DFT results

| formula | symmetry | system | theory | remark | result |
|---|---|---|---|---|---|
| LaYbO3 | Pnma | neutral O vacancy (4-fold site), 40-atom cell, from the pure elements | DFT (PBEsol) | doubtful | energy of formation 3.09 eV |
| ZrAgAl | P63/mmc | (11-20) surface, 4.5 Å film | DFT (r2SCAN) | - | E_surf 1.46 J m⁻² |